Computed values

Compound; Space group; Case; Method; Remark; Result; observed
La2YLuO6; R3; neutral O vacancy (site 1 of 2), 30-atom cell; HSE06; -; "calculated largest energy gap near the Fermi level 3.275 eV; calculated gap between the highest occupied and lowest unoccupied levels 1.590 eV"; -
CdCN2; No. 166; manganese-for-cadmium substitution (Mn_Cd), 6.25% Mn substitution; PBEsol; -; "net spin magnetic moment per cell 5 μB; maximum spin magnetic moment on a single atom 4.237 μB"; -
Ni2IrSc4(0001) surface; No. 166; film 7.2 angstroms in thickness; HSE06; -; density of states within about 0.2 eV of the Fermi energy 0.557 states/eV per atom; -
NiKCs2F6(110) surface; No. 225; film 6.3 angstroms in thickness; PBEsol; -; γ_surf 0.30 J/m2; -
MoSiC2; No. 115; neutral silicon-on-molybdenum antisite defect (Si_Mo), supercell of 32 atoms; PBEsol; -; density of states within about 0.4 eV of the Fermi energy 0.600 states/eV per atom; -
TaAgF6; No. 132; chlorine-for-fluorine substitution (Cl_F) (site 1 of 2), substituted fraction x = 1/24; r²SCAN; -; substitution energy E_sub 2.22 eV; -
IrNaS2(11-20) surface; No. 164; film 9.1 angstroms in thickness; r²SCAN; -; E_vac − E_CBM 4.16 eV; -
GaCu2Ti(110) surface; No. 225; film 8.4 angstroms in thickness; HSE06; doubtful: it includes the strain energy of another functional's geometry; γ_surf 1.78 J/m2; -
SrCoGe2; R-3m; (11-20) surface, 8.0 Å film; vdW-DF-cx; doubtful: it includes the strain energy of another functional's geometry; γ_surf 1.19 J/m2; -
VGaO4; No. 12; -; HSE06; -; calculated band gap 3.90 eV; -
NiHf2P; No. 11; -; r²SCAN; -; density of states within about 0.4 eV of the Fermi energy 0.569 states/eV per atom; -
Cu2MoTi3(110) surface; No. 123; film 8.9 angstroms in thickness; r2SCAN+SOC; -; WF 4.41 eV; -
HgZn2Te3; Cc; Cu substituting for Zn (site 2 of 2), 1 in 12; HSE06; -; "calculated largest energy gap near the Fermi level 1.224 eV; calculated gap between the highest occupied and lowest unoccupied levels 0.000 eV"; -
YLaO3; No. 74; calcium-for-lanthanum substitution (Ca_La), substituted fraction x = 1/6; optPBE-vdW; -; "net spin magnetic moment per cell 0.906 μB; maximum spin magnetic moment on a single atom 0.402 μB"; -
TiHf3S4Se4; No. 6; two-dimensional crystal, N = 2 layers; LDA; -; calculated E_g^dir 0.261 eV; -
In2Sc6N; No. 225; neutral krypton interstitial (Kr_i), 36-site supercell, all Δμ = 0 relative to the elemental phases; BEEF-vdW; doubtful: it includes the strain energy of another functional's geometry; defect formation enthalpy ΔH_f 6.53 eV; -
Ba3In2P4; C2/c; Cd substituting for In, 1 in 8; SevenNet-0+D3(BJ) (machine-learned potential); -; substitution energy E_sub 0.35 eV; -
Pt3PdNi4; P4mm; (110) surface, 3.8 Å film; r²SCAN; doubtful; WF 5.22 eV; -
GeBi2Se4; No. 166; neutral selenium-on-bismuth antisite defect (Se_Bi), biaxial ε_∥ = +0.8%, (0001) plane in the ordered lattice's basis, cell size 28 atoms; PBEsol; -; "average displacement of first-nearest-neighbor atoms away from the defect site -0.140 Å; maximum displacement of a host atom from its unrelaxed position 0.183 Å"; -
NiCoCaGe2(100) surface; No. 119; film 4.0 angstroms in thickness; PBEsol+DMFT; -; "maximum PM-phase persistent d-shell moment 0.597 μB; largest instantaneous d-electron local moment 1.479 μB; mass enhancement m*/m 1.605"; -
CoCu2Al; C2/m; -; PBEsol+DMFT; -; "maximum PM-phase persistent d-shell moment 0.415 μB; largest instantaneous d-electron local moment 1.405 μB; mass enhancement m*/m 1.671"; -
HfSe2; No. 29; -; r²SCAN; -; average electron effective mass 0.84 m₀; -
D019 Ir3Mo; -; yttrium-for-iridium substitution (Y_Ir), substituted fraction x = 1/18; r2SCAN+SOC; doubtful: it includes the strain energy of another functional's geometry; substitution energy E_sub 1.73 eV; -
IrSbTe; No. 29; -; HSE06; -; "mass density 11.17 g cm⁻³; mean nearest-neighbor separation 2.647 Å; a 6.402 Å; unit-cell parameter b 6.410 Å; lattice constant c 6.399 Å; mean nearest-neighbour (NN) distance of antimony for a coordination number of 4 2.677 Å"; IrSbTe (pyrite type, P213): density 11.2 g/cm³ (298 K, ordered, X-ray density)
Pb2CdS2Se; I4/mmm; -; PET-OMat-S (machine-learned potential); -; bulk elastic modulus 54 GPa; -
Cu2Ag2Co3; No. 160; -; MACE-MPA-0 (machine-learned potential); without LO-TO splitting; top zone-centre optical mode 227 cm⁻¹; -
Hf2V3Rh; R-3m; neutral Rh-on-Hf antisite, 24-atom cell; r²SCAN; -; density of states within about 0.4 eV of the Fermi energy 0.985 states/eV per atom; -
HgZn3S3Te; P3m1; -; r²SCAN; doubtful: the gap is so narrow that the bands may be inverted; hole eff. mass (directional harmonic avg.) 0.241 m₀; -
ordered NiGe0.25Si0.75; No. 31; -; SevenNet-l3i5 (machine-learned potential); -; ΔE_f -0.46 eV/atom; -
PtTiTe4; No. 164; antimony-for-tellurium substitution (Sb_Te) (next to 3 Ti), substituted fraction x = 1/16; HSE06+D3(BJ); doubtful; density of states within about 0.4 eV of the Fermi energy 0.233 states/eV per atom; -
Sr2ScO3Cl; P4/nmm; (100) surface, 6.1 Å film; vdW-DF2; doubtful: it includes the strain energy of another functional's geometry; γ_surf 0.99 J/m2; -
TiPd2In; Fm-3m; (110) surface, 4.5 Å film; HSE06; -; WF 4.23 eV; -